Calculations on the band of the symmetric In-C stretch of CH3 bonded to In (one mode per cell) at the reacting site after the step O-H* + InMe3 → O-InMe2* + CH4 on α-cristobalite SiO$_2$(101) with a single-silanol density of 4.9 nm⁻² (cell covering 1.6 square nanometres) with rev-vdW-DF2 (remark: the product may have lower forms) yield a ⟨d⟩ of the stretching bonds of 2.149 Å.
Calculations on the band of the symmetric Mo-O stretch of O bonded to Mo (one mode per cell) at the reacting site after the step O-H* + MoO2Cl2 → O-MoO2Cl* + HCl on hydroxylated MgO(111), with 13.1 bridging OH per nm² (cell covering 0.9 square nanometres) with r2SCAN+rVV10 (remark: the product may have lower forms) yield a ⟨d⟩ of the stretching bonds of 1.703 Å and a Cartesian interatomic force constant along the bond of 44.8 eV/Å².
With r2SCAN+rVV10, we obtain for the band of the C-H stretch of CH3 bonded to N (the 2nd highest in wavenumber of 3 such; 2 modes per cell) at the reacting site after the step N-H* + Hf(NEtMe)4 → N-Hf(NEtMe)3* + HNEtMe on AlN(10$\bar{1}$0) with all Al on-top sites singly occupied by NH$_2$ and all N on-top sites by H (cell covering 0.9 square nanometres) (remark: the product may have lower forms) a ⟨d⟩ of the stretching bonds of 1.101 Å.
Calculations on the band of the Hf-O stretch of OH bonded to Hf (mixed with the torsion of OH bonded to Hf; one mode per cell) at the reacting site after the step (O)2HfCl2* + H2O → (O)2HfCl(OH)* + HCl (earlier: HfCl4 binds at O-H and loses Cl as HCl, then the grafted group loses Cl as HCl to another O-H) on hydroxylated monoclinic HfO$_2$($\bar{1}$11) with terminal and bridging OH densities of 2.3 and 2.3 nm⁻² respectively (cell covering 1.3 square nanometres) with r2SCAN+rVV10 (remark: the product may have lower forms) yield a ⟨d⟩ of the stretching bonds of 2.031 Å, a Cartesian interatomic force constant along the bond of 13.0 eV/Å² and a relative contribution of the named vibration to the band of 75 %.
With PBEsol, we obtain for the band of the Mo-O stretch of O bonded to Ge and Mo (mixed with the Ge-O stretch of O bonded to Ge and Mo; one mode per cell) at the reacting site after the step O-H* + MoO2Cl2 → O-MoO2Cl* + HCl on OH/H-terminated Ge(100)-(2×1) (one of each per dimer, all OH on the same side of the dimer row) (cell covering 1.3 square nanometres) (remark: the product may have lower forms) a ⟨d⟩ of the stretching bonds of 1.849 Å.
With r2SCAN+rVV10, we obtain for the band of the antisymmetric Mo-F stretch of F bonded to Mo (mixed with the wag of NH2 bonded to Si; motion of the slab's own bonds; 5 modes per cell) at the reacting site before the step N-MoF5* + NH3 → N-MoF4(NH2)* + HF (earlier: MoF6 binds at N-H and loses F as HF; one surface proton had also moved) on β-Si$_3$N$_4$(0001) (NH$_2$: 6.0 nm⁻², NH: 6.0 nm⁻²) (cell covering 1.5 square nanometres) a ⟨d⟩ of the stretching bonds of 1.901 Å and a Cartesian interatomic force constant along the bond of 16.9 eV/Å².
Calculations on the band of the C-H stretch of CH2 bonded to C and N (the higher in wavenumber of 2 such; 2 modes per cell) at the reacting site after the step Hf(NEtMe)4 → Hf(NEtMe)3* + NEtMe* on p(2×2) asymmetric-dimer phase of bare Si(100) (cell covering 1.2 square nanometres) with r2SCAN+rVV10 (remark: the product may have lower forms) yield a ⟨d⟩ of the stretching bonds of 1.097 Å, a Cartesian interatomic force constant along the bond of 28.5 eV/Å² and a relative contribution of the named vibration to the band of 79 %.
With PBEsol, we obtain for the band of the C-H stretch of CH3 bonded to Ru and Si (the 2nd highest in wavenumber of 3 such; one mode per cell) at the reacting site before the step Cl* + SiMe3* → SiMe3Cl (earlier: SiMe3Cl dissociates at its bond to Cl) on clean (0001) surface of ruthenium (cell covering 1.0 square nanometres) a ⟨d⟩ of the stretching bonds of 1.152 Å.